Computed values

According to GGA-PBEsol, N substituting for O (site 6 of 8) in Hf2WTiO8 [Pm] (1 in 16) has a DOS near E_F (about ±0.4 eV) of 0.349 states/eV per atom, a spin polarization P close to the Fermi level of 17.59 %, a total spin moment m_s of the cell of 0.841 Bohr magnetons and a maximum local spin moment of 0.276 Bohr magnetons. According to r2SCAN+SOC, Cl substituting for B in PdNi2B [Cmcm] (1 in 6) has a DOS near E_F (about ±0.4 eV) of 0.768 states/eV per atom. At the r2SCAN-L level, Ta2RhAl3 [No. 194] shows a DOS near E_F (about ±0.4 eV) of 0.600 states/eV per atom. According to r2SCAN+rVV10+SOC, Br on the Se site (site 1 of 3) in La8As3Se5 [No. 166] (1 in 10) has a DOS near E_F (about ±0.4 eV) of 0.487 states/eV per atom. At the MS0 level, Ti5In11 [No. 99] shows a DOS near E_F (about ±0.4 eV) of 0.486 states/eV per atom. According to HISS, AgCuSnTe3 [No. 11] has a DOS near E_F (about ±0.4 eV) of 0.394 states/eV per atom. According to r²SCAN, P substituting for N (site 2 of 4) in Ga5N4As [R3m] (1 in 16) has a DOS near E_F (about ±0.4 eV) of 0.069 states/eV per atom. According to HSE, Ca4Ni3Bi8 [No. 115] has a DOS near E_F (about ±0.4 eV) of 0.532 states/eV per atom. According to MS-B86bl, Ba3Sr5Ca2Zn2 [No. 44] has a DOS near E_F (about ±0.4 eV) of 1.130 states/eV per atom. According to HSE, As on the Se site (site 6 of 6) in TiMo2Se6 [No. 156] (1 in 24) has a DOS near E_F (about ±0.4 eV) of 0.177 states/eV per atom. According to LDA, TiTa2 [No. 139] has a DOS near E_F (about ±0.4 eV) of 1.627 states/eV per atom. According to HSE, Na on the Ti site (3-fold site) in alpha-titanium aluminum carbide 312 (1 in 24) has a DOS near E_F (about ±0.4 eV) of 0.274 states/eV per atom. At the HSE level, In2BiSb [No. 99] shows a DOS near E_F (about ±0.4 eV) of 0.265 states/eV per atom. According to r2SCAN-L, TaW5Mo2 [I4/mmm] has a DOS near E_F (about ±0.4 eV) of 0.436 states/eV per atom. At the r2SCAN+SOC level, Pt5AgZn6 [Cmmm] shows a DOS near E_F (about ±0.4 eV) of 0.216 states/eV per atom. At the r²SCAN level, Hf5Al2N3 [No. 166] shows a DOS near E_F (about ±0.4 eV) of 0.312 states/eV per atom. According to HSE12, O on the N site in La2ZnN2 [No. 139] (1 in 10) (remark: doubtful: the cells may differ in a second way, such as a distortion that only some of them made, so their differences needn't come from the stated change) has a DOS near E_F (about ±0.4 eV) of 0.186 states/eV per atom. According to r²SCAN, a neutral C interstitial in Ta6Mo5Co [Immm] (24-atom cell) has a DOS near E_F (about ±0.4 eV) of 0.565 states/eV per atom. According to r2SCAN-L, P on the N site in Sr2N2I [No. 15] (1 in 12) has a DOS near E_F (about ±0.4 eV) of 0.425 states/eV per atom. According to vdW-DF3-opt2, Mg on the Ti site in D022 titanium trialuminide (20% Mg) has a DOS near E_F (about ±0.4 eV) of 0.403 states/eV per atom. According to r²SCAN, C on the B site in Pd13B2 [No. 2] (1 in 4) has a DOS near E_F (about ±0.4 eV) of 0.880 states/eV per atom. At the r²SCAN level, Mn on the Co site (site 1 of 3) in Co7B3 [No. 186] (1 in 28) shows a DOS near E_F (about ±0.4 eV) of 0.634 states/eV per atom, a spin polarization P close to the Fermi level of -51.07 %, a total spin moment m_s of the cell of 39.23 Bohr magnetons and a maximum local spin moment of 2.908 Bohr magnetons. At the r2SCAN+SOC level, a neutral Ca interstitial in Ca8BiSb5 [No. 82] (28-atom cell) shows a DOS near E_F (about ±0.4 eV) of 0.371 states/eV per atom. According to SOGGA, Ir3Rh3Co10 [No. 5] has a DOS near E_F (about ±0.4 eV) of 1.503 states/eV per atom, a spin polarization P close to the Fermi level of -22.90 % and a maximum local spin moment of 1.669 Bohr magnetons.